Calculated properties

According to r²SCAN+rVV10, a neutral S vacancy (next to 1 Hf and 2 Nb) in SnHfNb2S8 in P2/m (24-atom cell) has a density of states within about 0.4 eV of the Fermi energy of 0.343 states/eV per atom. At the HSE06 level, orthorhombic NbHf2TiO8 in Pmm2 shows a density of states within about 0.4 eV of the Fermi energy of 0.092 states/eV per atom. At the r²SCAN+SOC level, a neutral Ru interstitial in La8RuIrPt2 in P2/m (24-atom cell) shows a density of states within about 0.4 eV of the Fermi energy of 0.830 states/eV per atom. According to r²SCAN+rVV10, a neutral nickel-site vacancy (VNi) (site 4 of 5) in tetragonal Ni14FeSi in P4/mmm (32-atom supercell) has a density of states within about 0.4 eV of the Fermi energy of 0.924 states/eV per atom, a near-EF spin polarization of -62.16 %, a net magnetic moment of the simulation cell (spin only) of 22.84 μ_B and a maximum spin magnetic moment on a single atom of 3.175 μ_B.